Computed values

We ran rev-vdW-DF2 on AlBrF in P-1 and found that its volume is 21.9 A^3/atom.

We ran HSE06 hybrid DFT on NaClF in I4/mmm, #139 and found that its volume is 17.8 A^3/atom.

When Mg2GeTe4 in I-42m, #121 (keeping the Mg2SiTe4 lattice) is calculated with HSE06 hybrid DFT, the theoretical lowest direct bandgap is 2.235 eV, the Hill shear modulus is 9.63 GPa, the Young's modulus (Voigt–Reuss–Hill average) is 25.52 GPa, the C11 is 37.63 GPa, the C12 is 14.13 GPa and the C13 is 22.14 GPa.

We ran DFT (PBEsol) on Ba3ZrTi2O9 (barium zirconium titanium oxide) in Pmm2, #25 and found that its volume is 13.4 A^3/atom.

We ran MACE-MPA-0 (machine-learned potential) on HfSeI2 in R3m, #160 (remark: doubtful: the cell is unstable against strain in DFT) and found that its C11 is 23.83 GPa, its C12 is 42.79 GPa, its C13 is 12.71 GPa, its C33 is 23.17 GPa and its C44 is 11.96 GPa.

We ran SCAN on PtPdSi2 (platinum palladium silicide) in P2_1/m, #11 (biaxial ε_∥ = -2%, (100) plane) and found that its N(E) within ~0.2 eV of E_F is 0.240 states/eV per atom.

We ran r²SCAN+D3(BJ) on C10H8N2S2 in P2_1/c, #14 (at p = 4 GPa) (remark: doubtful) and found that its conduction-band effective mass is 1.05 m₀.

When V3NiN (vanadium nickel nitride) in Pm-3m, #221 is calculated with DFT-LDA, the volume is 11.0 A^3/atom.

We ran HSE06 hybrid DFT on KTlCdSnSe4 in I222, #23 and found that its theoretical bandgap is 2.74 eV.

We ran DFT-LDA on MgAuAs (magnesium gold arsenide) in P6_3/mmc, #194 (remark: doubtful) and found that its N(E) within ~0.2 eV of E_F is 0.178 states/eV per atom.

When ordered Mg0.5Cd0.25Zn0.25Te in Cm, #8 (-1% uniaxial strain parallel to [001]) is calculated with r2SCAN meta-GGA, the harmonic mean of the directional hole effective masses is 0.396 m₀, the total energy per atom referenced to zero strain is 0.475 meV per atom and the uniaxial stress σ (positive in tension) is -0.431 GPa.

When the Ca-Co-Ir-Pb compound Ca4Co3Ir3Pb2 in R-3m, #166 (biaxial ε_∥ = +2%, (0001) plane) is calculated with r2SCAN meta-GGA, the volume is 20.2 A^3/atom.

We ran PET-OMat-S (machine-learned potential) on the Mo-Co-Sn compound Mo3Co4Sn2 in P-3m1, #164 and found that its lowest zone-center optical phonon frequency (negative if imaginary) is 74.90 cm⁻¹.

When AgCo4 in I4/m (+3% biaxial strain in the (001) plane, other dimensions held) is calculated with PBEsol+DMFT, the largest screened d-shell local moment in the paramagnetic phase is 1.153 μB, the highest instantaneous on-site magnetic moment of the d electrons is 1.722 μB and the quasiparticle mass enhancement is 3.287.

When CrTaF6 (chromium tantalum fluoride) in P4/mmm, #123 (ordered P4/mmm structure with 33% unlike-atom pairs) is calculated with mTASK, the net magnetization is 0.26 μB/atom.

When Pb4Bi4Se5Te5 in Pm (+1.6% biaxial strain in the (001) plane) is calculated with rev-vdW-DF2, the total energy per atom referenced to zero strain is 3.093 meV per atom and the mean in-plane stress (negative in compression) is 1.003 GPa.

We ran SCAN on the La-Ru-Sn compound La3RuSn in Pm-3m, #221 (at p = 4 GPa) and found that its N(E) within ~0.2 eV of E_F is 0.496 states/eV per atom.

We ran TM on Sr2WAgO6 in C2/m (+3.6% uniaxial strain along [001], other dimensions held) and found that its N(E) within ~0.2 eV of E_F is 0.336 states/eV per atom.

When Sc4SbS2 in Cmcm, #63 (biaxial ε_∥ = -4.5%, (001) plane) is calculated with vdW-DF-cx, the theoretical bandgap is 0.00 eV.

We ran HSE06 hybrid DFT on Sn3NbS3Se5 in P3m1, #156 and found that its theoretical bandgap is 0.00 eV.

We ran PET-OMat-S (machine-learned potential) on ordered Cu3Sn0.5Ge0.5 in P4/mmm, #123 and found that its lowest zone-center optical phonon frequency (negative if imaginary) is 80.22 cm⁻¹.

When the Hf-Fe-Al compound Hf5Fe4Al in P4/mmm, #123 is calculated with DFT-LDA, the lowest zone-center optical phonon frequency (negative if imaginary) is 42.57 cm⁻¹.

When ordered Cd0.75Hg0.25S0.75Se0.25 in P4/mmm, #123 is calculated with WC, the reflectivity R(λ = 589 nm) is 34.12 %, the n at 589 nm is 3.727, the n at 193 nm is 1.208 and the k at 193 nm is 1.739.

We ran DFT-LDA on Li2MgSn in F-43m and found that its volume is 18.2 A^3/atom.

When Sr2TaZrO6 (strontium tantalum zirconium oxide) in R-3, #148 (keeping the Ca2TaZrO6 lattice) is calculated with r2SCAN meta-GGA, the N(E) within ~0.2 eV of E_F is 0.201 states/eV per atom.

We ran DFT (PBEsol) on the Mn-Pd-Ni compound MnPd2Ni in P4/mmm, #123 (remark: not the ground state) and found that its mass density is 10.10 g/cm³, its nearest-neighbor distance averaged over all atoms is 2.613 angstrom, its unit cell dimension a is 2.764 angstrom, its cell parameter along the c axis is 7.023 angstrom and its avg. NN distance at the Pd site (12 neighbors) is 2.673 angstrom.

We ran PET-MAD-S 1.6 (machine-learned potential) on Rb2CuBr7 in I4/mmm and found that its ΔH_f is -1.07 eV per atom.

We ran r2SCAN meta-GGA on SrSi2 in P4332 (remark: without LO-TO splitting) and found that its top zone-centre optical mode is 410 cm⁻¹.

When V2OH2F2 in C2/c, #15 is calculated with HSE06 hybrid DFT, the highest spin magnetic moment among all atomic sites is 1.569 μB.

We ran DFT (PBEsol) on the Y-Co-Zn compound YCoZn4 in F-43m, #216 and found that its harmonic mean of the directional hole effective masses is 0.178 m₀.

When Cu2SrSnSe4 (copper strontium tin selenide) in I-42m, #121 (at p = 6 GPa) is calculated with TPSSh, the volume is 22.0 A^3/atom.

When the Hf-Co-Cu-Au compound Hf6Co4Cu5Au in Amm2, #38 (-2.4% uniaxial strain parallel to [001]) is calculated with HSE06 hybrid DFT, the N(E) within ~0.4 eV of E_F is 0.432 states/eV per atom, the total energy per atom referenced to zero strain is 4.921 meV per atom and the uniaxial stress σ (positive in tension) is -4.005 GPa.